First-principles data

rMS-RPBEl predicts that lutetium replacing barium (LuBa) in Ba$_{3}$Ca$_{3}$As$_{2}$P$_{4}$ (space group P$\bar{6}$2m) (16.7% Lu doping) has a calculated E$_{LUMO}$ − E$_{HOMO}$ of 0.000 eV.

GGA-PBEsol gives gold replacing mercury (AuHg) (site 3 of 5) in cadmium mercury telluride (CdHg$_{5}$Te$_{6}$) (space group P1) (1 out of 10) a calculated E$_{LUMO}$ − E$_{HOMO}$ of 0.000 eV.

r²SCAN predicts that Si2GeSn (space group P-3m1) has a calculated E$_{LUMO}$ − E$_{HOMO}$ of 0.092 eV.

r²SCAN gives selenium replacing arsenic (SeAs) (site 2 of 4) in In$_{2}$AlAs$_{2}$Sb (space group Cm) (12.5% Se doping) a calculated E$_{LUMO}$ − E$_{HOMO}$ of 0.000 eV.

WC gives nickel replacing cadmium (NiCd) in cinnabar CdTe (8.33% Ni doping) (remark: doubtful: the moment doesn't fit the electron count, so bands are partly filled on this k-mesh) a calculated E$_{LUMO}$ − E$_{HOMO}$ of 0.000 eV.

rev-vdW-DF2 gives aluminum replacing tin (AlSn) in SnSb$_{2}$Te$_{4}$ (space group R$\bar{3}$m) (1 out of 4) a calculated E$_{LUMO}$ − E$_{HOMO}$ of 0.000 eV.

vdW-DF-C09 gives P substituting for As in Sr2As (space group I4/mmm) (1 in 10) a calculated E$_{LUMO}$ − E$_{HOMO}$ of 0.000 eV.

r²SCAN predicts that erbium replacing calcium (ErCa) in fluorite CaF$_{2}$ (1 out of 8) has a calculated E$_{LUMO}$ − E$_{HOMO}$ of 0.000 eV.